Simulation summary

Crystal  Symmetry  Theory  Calculated VBM–CBM gap [eV]
Ca₆GeO₈  Fm3̄m  HSE06  4.36
Ba3Sr6In2As6Te3  Aem2  HSE06  1.51
Li₃PaS₄  P2/c  HSE06  2.78
Mg6CdZnO8  Fm-3m  HSE06  3.49